trigonal Si6CGe5 (#156), neutral germanium vacancy defect (site 1 of 5), 36-atom cell | GFN1-xTB (tight binding) | density of states within about 0.4 eV of the Fermi energy: 0.264 states/eV per atom
orthorhombic Mo2WTaP4 (#38), neutral tungsten antisite on the molybdenum site (site 1 of 2), 24-atom cell | r2SCAN | density of states within about 0.4 eV of the Fermi energy: 0.418 states/eV per atom
orthorhombic Ni2Pd4Ge3 (#38) | LDA (remark: doubtful: the k-mesh, or the interpolation on it, may be too coarse) | density of states within about 0.4 eV of the Fermi energy: 0.291 states/eV per atom
cubic CrV4Ta (#216) | LDA | density of states within about 0.4 eV of the Fermi energy: 0.792 states/eV per atom
orthorhombic Hf3Si3P8 (#44) | PBEsol | density of states within about 0.4 eV of the Fermi energy: 0.333 states/eV per atom
orthorhombic VHf3N4 (#65) | r2SCAN | density of states within about 0.4 eV of the Fermi energy: 0.229 states/eV per atom | spin polarization near the Fermi level: -13.69 % | highest spin magnetic moment among all atomic sites: 1.700 Bohr magnetons
rhombohedral Si3C (#160), aluminum substituting for silicon (next to 3 C), 1 in 21 | SCAN | density of states within about 0.4 eV of the Fermi energy: 0.131 states/eV per atom
WC-type NbN | PBE | density of states within about 0.4 eV of the Fermi energy: 0.126 states/eV per atom